Calculated properties

Task: estimate the transition-state theory on r2SCAN+rVV10 result for the reaction HfCl3* → HfCl2* + Cl* (further dissociation; following HfCl4 → HfCl3* + Cl*; the grafted Hf is bonded to three N of the surface) on bare β-Si$_3$N$_4$(0001) (surface cell area 1.50 nm²) (remark: not checked against measurements).
Answer: log10 of the rate coefficient for crossing the barrier, in s⁻¹, at 100 °C 3.3, log10 of the rate coefficient for crossing the barrier, in s⁻¹, at 200 °C 5.2, log10 of the rate coefficient for crossing the barrier, in s⁻¹, at 300 °C 6.5 and log10 of the rate coefficient for crossing the barrier, in s⁻¹, at 400 °C 7.4

Q: What does transition-state theory on rev-vdW-DF2//r2SCAN+rVV10 give for the etch step *Cu + *Br → CuBr(g) (the Cu is an adatom, and takes Br from the terrace) on Cu(100) with 1.0×10¹⁴ cm⁻² Br adsorbed on the terrace (surface unit cell of 1.01 nm²) (remark: not checked against measurements; the products lie above the transition state)?
A: The log10 of the rate coefficient for barrier crossing in s⁻¹ at 25 °C is 9.7, the log10 of the rate coefficient for barrier crossing in s⁻¹ at 250 °C is 10.8 and the log10 of the rate coefficient for barrier crossing in s⁻¹ at 600 °C is 11.3.

Task: estimate the transition-state theory on RPBE//r2SCAN+rVV10 result for the reaction PH2* → PH* + H* (decomposition of an adsorbed fragment; the group's H moves to a surface Si atom that is three or more bonds from its site, and its P atom bonds to a surface Si atom that is bonded to its site) at neighbouring atoms of two dimers in one row (Si-PH2 and Si-H) on otherwise clean Si(001)-2×1 (2.36 nm² cell) (remark: r2SCAN+rVV10 missed its lab check on barriers; a state with two lone dangling bonds may have a lower, spin-polarized form; the reference surface isn't in its lowest form).
Answer: log10 of the rate coefficient for crossing the barrier, in s⁻¹, at 400 °C 7.1, log10 of the rate coefficient for crossing the barrier, in s⁻¹, at 600 °C 8.2, log10 of the rate coefficient for crossing the barrier, in s⁻¹, at 800 °C 8.9 and log10 of the rate coefficient for crossing the barrier, in s⁻¹, at 1000 °C 9.4

Q: What does transition-state theory on ωB97M-V//r2SCAN+rVV10 with a CCSD(T) cluster correction give for the reaction O-SiH2(NHtBu)* + NH3 → O-SiH2(NH2)* + tBuNH2 (co-reactant's ligand exchange; following O-H* + SiH2(NHtBu)2 → O-SiH2(NHtBu)* + tBuNH2; the grafted Si is bonded to one O of the surface) on α-cristobalite SiO2(101) with 4.9 single silanols per nm² (1.63 nm² cell) (remark: r2SCAN+rVV10 missed its lab check on barriers; a higher saddle may lie on the way; a lower path may exist; the products lie above the transition state)?
A: The log₁₀ of the first-order rate constant for reaction from the adsorbed state, in s⁻¹, at 300 °C is 3.2 and the log₁₀ of the first-order rate constant for reaction from the adsorbed state, in s⁻¹, at 400 °C is 4.4.